Calculated properties

When VOF2 in Cc, no. 9 is calculated with r²SCAN+U, the B_0 is 27 GPa.
We ran strained cells' stresses (r²SCAN+rVV10) on K2Sn2O3 in I2_13, no. 199 and found that its longitudinal modulus used as AMSET input is 57 GPa.
When Y3VO6 in R-3, no. 148 is calculated with DFT-HSE06, the calculated bandgap is 3.09 eV.
We ran r²SCAN+rVV10 on NaBaTeF in P4/nmm and found that its magnetization M is 0.00 μ_B/atom.
We ran AMSET (on r²SCAN's bands) on delafossite AuAlO2 in R-3m, no. 166 and found that its electron mobility (μ_e) in the PD is 114.4 cm²/(V s) and its photodiode hole mobility μ_h is 194.6 cm²/(V s).
We ran DFT-r2SCAN on MoIr3(10-10) in P6_3/mmc, no. 194 and found that its surface energy σ is 3.06 J m-2.
When Nd4InTe3 in I4/mmm, no. 139 is calculated with DFT-r2SCAN, the mass density is 6.88 g/cm³, the energy relative to the most stable decomposition products is -5 meV per atom and the density of states at the Fermi level is 0.32 per eV per atom.
We ran r²SCAN+rVV10 on Ba2ZnP2 in Ibam and found that its aa component of the lattice thermal conductivity tensor at 300 K (BTE with r2SCAN force constants) is 2.20 W/(m K), its component of the lattice thermal conductivity tensor along b at 300 K (DFT-r2SCAN, BTE) is 1.72 W/(m K), its c-axis lattice thermal conductivity at 300 K from the Boltzmann transport equation with r2SCAN is 2.62 W/(m K), its κ-weighted median phonon MFP (r2SCAN, BTE, 300 K) is 37.2 nm, its directionally averaged lattice thermal conductivity κ_l at 300 K for a monoisotopic composition (Peierls–Boltzmann equation, r2SCAN) is 2.19 W/(m K) and its 4-phonon to total scattering rate ratio for heat-carrying modes (phonon BTE, r2SCAN, 300 K) is 6.0 %.
When beta-Nb2N is calculated with G₀W₀@r²SCAN, the G0W0/r2SCAN relative band narrowing at E_F is 0.00 %, the width of the occupied bands in r²SCAN-based single-shot GW is 7.89 eV and the Fermi-level renormalisation factor Z from single-shot GW on r²SCAN is 0.719.
When Zn2Al2S5 in P21 is calculated with r²SCANh (remark: without LO-TO splitting), the highest Γ-point phonon frequency is 484 1/cm.
We ran DFT-r2SCAN on KPb in I4_1/acd, no. 142 and found that its largest principal value of the r2SCAN BTE lattice thermal conductivity tensor at 300 K is 0.34 W/(m K).
We ran r²SCAN with independent particles and HSE06's gap, at 589 nm on Ca4Mg3H14 in P-62m, no. 189 and found that its birefringence Δn at 589 nm for a photon energy below the direct gap is 0.064 and its refractive index at 589 nm (for photon energies below the direct gap) is 2.01.
When PrSbTe in P4/nmm is calculated with r²SCAN+rVV10, with independent particles, the Im(ñ) of the film at 365 nm is 2.07 and the real part of the film's complex refractive index at 365 nm is 3.00.
When Ba2W3O10 in C2/m, no. 12 is calculated with r²SCAN+rVV10 (remark: without scattering by electrons), the aa component of the lattice thermal conductivity tensor at 300 K (BTE with r2SCAN force constants) is 3.02 W/(m K), the component of the lattice thermal conductivity tensor along b at 300 K (DFT-r2SCAN, BTE) is 2.70 W/(m K), the c-axis lattice thermal conductivity at 300 K from the Boltzmann transport equation with r2SCAN is 2.61 W/(m K), the directionally averaged lattice thermal conductivity κ_l at 300 K for a monoisotopic composition (Peierls–Boltzmann equation, r2SCAN) is 2.77 W/(m K) and the largest principal value of the r2SCAN BTE lattice thermal conductivity tensor at 300 K is 3.03 W/(m K).
When Ga4AsP3 in P-43m, no. 215 is calculated with DFT-HSE06, the calculated lowest direct bandgap is 1.95 eV, the mass density is 4.42 g/cm³ and the energy relative to the most stable decomposition products is 8 meV per atom.
We ran r²SCAN+U with independent particles and r²SCAN+U's gap, where absorption reaches 1 per μm on Ni2GeO4 in Fd-3m (remark: 0.94 eV above the gap) and found that its optical absorption edge taken at α = 1 μm⁻¹ is 3.76 eV.
We ran DFT-r2SCAN on Tl3P11 in Pbcn, no. 60 and found that its mass density is 4.12 g/cm³, its energy relative to the most stable decomposition products is 43 meV per atom and its cohesive energy per atom is 3.13 eV/atom.
When Al2TeS2 in I41md is calculated with DFT-r2SCAN, the largest principal value of the r2SCAN BTE lattice thermal conductivity tensor at 300 K is 5.36 W/(m K).
When chalcopyrite MgSnP2 (temperature: 300, mass of: Mg, mass: 118.7) is calculated with Boltzmann equation in the hybrid HSE06, with Mg's mass set to 118.7, the average lattice thermal conductivity at 300 K from the Boltzmann transport equation (HSE06, mass of one element changed) is 25.05 W/(m K), the lattice thermal conductivity along the most conductive direction at 300 K from the Boltzmann transport equation (HSE06, atomic mass of one element changed) is 26.70 W/(m K), the smallest eigenvalue of κ_lat (HSE06, phonon BTE, T = 300 K, one element's mass altered) is 24.23 W/(m K), the phonon thermal conductivity anisotropy (highest/lowest direction) at 300 K from the Boltzmann equation in HSE06, with mass substitution on one element is 1.10, the isotopically pure κ_lat at 300 K (orientational average, phonon BTE, HSE06, mass substitution on one element) is 27.83 W/(m K) and the average phonon linewidth-to-frequency ratio at 300 K from the HSE06 Boltzmann transport equation with the mass of one element altered is 0.38 %.
We ran r²SCAN+rVV10 on rock-salt BaO and found that its maximum acousto-optic figure of merit M_2 for longitudinal waves is 2.48 10⁻¹⁵ s³/kg, its largest Brillouin scattering figure of merit n⁷p²/ρv is 67.0 10⁻⁹ m² s/kg, its mean refractive index change per unit pressure is 2.59 10⁻³ per GPa and its max. stress optical coefficient (SOC) is 7.17 per TPa.
We ran Ziman's formula (on r²SCAN's electron-phonon coupling, with PBEsol's spin-orbit correction) on Ta3Cu2 in I4/mmm, no. 139 and found that its temperature coefficient of the phonon-limited resistivity at 300 K (r2SCAN, with any spin-orbit correction) is 0.355 % per K.
When Sr2Zr7O16 in R-3, no. 148 is calculated with r²SCAN+rVV10, the formation energy per atom is -3.75 eV/atom.
We ran r²SCAN+rVV10 on In5As3S3 in Pmm2 and found that its G is 15 GPa and its elastic modulus is 39 GPa.
When Pd3Bi2S2 in I2_13, no. 199 is calculated with r²SCAN+rVV10, the mass density is 9.20 g/cm³, the energy relative to the most stable decomposition products is 1 meV per atom, the cohesive energy per atom is 3.91 eV/atom and the density of states at the Fermi level is 0.21 per eV per atom.